Simulation summary

formula  system  method  remark  electron energy at the peak of the ionization cross section [eV]
gaseous GeMeF3  name: trifluoro(methyl)germane  binary-encounter-Bethe (BEB) theory on G0W0 levels//ωB97X-D3(BJ)  not checked against measurements  100